DFT results

With MACE-MPA-0 (machine-learned potential), we obtain for an I dopant on a Te site (site 1 of 5) in trigonal Hf4Se3Te5 (P3m1) (site fraction 1/15) (remark: doubtful: it includes the strain energy of another functional's geometry) a substitution energy of -0.25 eV.
With rev-vdW-DF2, we obtain for N substituting for S in TiMoS2Te2 (P-6m2) (1 in 8) a substitution energy of 1.71 eV.
Calculations on C substituting for P in GaP (P3m1) (1 in 18) with PBE (remark: doubtful) yield a substitution energy of 2.65 eV.
Calculations on a Hf dopant on a Ti site in hexagonal TiCrB4 (P6/mmm) (site fraction 1/4) with PBEsol yield a substitution energy of 0.53 eV.
Calculations on a Ga dopant on a Sn site (site 1 of 3) in orthorhombic Sn5Ge11 (Pmm2) (site fraction 1/10) with PBEsol yield a substitution energy of -0.02 eV.
With MACE-MPA-0 (machine-learned potential), we obtain for a Co dopant on a Si site (next to 1 C) in rhombohedral Si4CGe3 (R3m) (site fraction 1/16) a substitution energy of 0.41 eV.
Calculations on a Sn dopant on a Ga site in hexagonal Ti2Ga (P63/mmc) (site fraction 1/12) with PBE yield a substitution energy of 0.30 eV.
Calculations on a substitutional Si atom in 2H-elemental silver (site fraction 1/36) with PET-OMAD-S (machine-learned potential) yield a substitution energy of 0.50 eV.
With PBEsol, we obtain for an Au dopant on a Pt site in orthorhombic RuIrPtNiAl4 (Pmmm) (site fraction 1/4) a substitution energy of 1.56 eV.
With SevenNet-0 (machine-learned potential), we obtain for a Sc dopant on a Hf site (site 2 of 2) in orthorhombic Hf3ZrO8 (Pmm2) (site fraction 1/6) a substitution energy of 2.39 eV.
Calculations on a B dopant on a C site (site 4 of 6) in trigonal NbSi5C6 (P3m1) (site fraction 1/24) with PBE (remark: doubtful: it includes the strain energy of another functional's geometry) yield a substitution energy of 1.79 eV.
Calculations on an Al dopant on a Fe site in rhombohedral ScBi2FeO6 (R3) (site fraction 1/4) with r2SCAN (remark: not the ground state; doubtful: it includes the strain energy of another functional's geometry) yield a substitution energy of -3.96 eV.